DFT results

Formula & Case & Functional & Remark & Ionization potential [eV] \\
\hline
ZnAl2S4 & sheet & revPBE & - & 5.12 \\
Mo1 S2 & 2D sheet, uniaxial strain of -1.6% in the sheet plane, transverse to the shortest primitive vector & DFT (LDA) & - & 6.00 \\
Ga1 In1 S1 Se1 & 2D sheet & r²SCAN+D3(BJ) & - & 6.14 \\
Sb3 Sc1 Te6 & 2D sheet & DFT-HSE06 & doubtful & 5.38 \\
Sc2SeTe2 & sheet & DFT-r2SCAN & - & 5.69 \\
Nb1 Re1 S6 W1 & 2D sheet, uniaxial strain of -0.5% in the sheet plane, transverse to the shortest primitive vector & HSE06@PBE & - & 5.96 \\
Se2 W1 & 2D sheet & revPBE & - & 5.01 \\
Bi2 Ge1 Te4 & 2D sheet, ε = +2% along the shortest lattice translation, zero transverse strain & WC & doubtful & 4.68 \\
As1 Pb1 Se1 & 2D sheet & DFT-r2SCAN & - & 5.98 \\
Mo1 Se2 & 2D sheet, at the lattice parameters of NbSe2 & DFT-PBEsol & - & 5.40 \\
Ge1 S1 Se1 & 2D sheet, both in-plane lattice constants changed by +1% & DFT-PBEsol & doubtful & 6.06 \\
La2 O2 S1 Sb2 Se3 & 2D sheet & revPBE+D3(BJ) & doubtful & 4.72 \\
Pt1 S3 Se1 Sn1 & 2D sheet, uniaxial strain of +1.5% parallel to the shortest primitive vector & PBE0@PBE & doubtful & 7.28 \\
Au1 Cl2 Cu1 O4 & 2D sheet & DFT-PBEsol & - & 6.53 \\
Ga4Te2SeS & sheet & DFT-PBEsol & doubtful & 4.90 \\
Bi1 Sb3 Se2 Te4 & 2D sheet & DFT-PBE & - & 5.03 \\